First-principles data

formula; space group; functional; remark; highest-frequency Γ mode without LO–TO splitting [cm-1]
BaLaO2Cl; P4mm; DFT-r2SCAN; without LO-TO splitting; 394